compound	method	Ir-C bond length in the transition state (breaking bond) [Å]	imaginary frequency of the transition state (magnitude, rigid slab) [cm-1]	total net Bader charge of the adsorbed species in the TS geometry [e]	zero-point energy correction to the forward activation energy [eV]
Ir–CO bond cleavage in adsorbed Ir(CO), giving Ir* + CO*, on Ir(111)	rev-vdW-DF2	2.27	200	-0.20	-0.03
the reaction Ir(CH2CHCH2)(CO)2* → Ir(CO)2* + CH2CHCH2* on Si-terminated IrSi(011) (axes b < a < c)	rev-vdW-DF2	2.90	50	-1.04	-0.02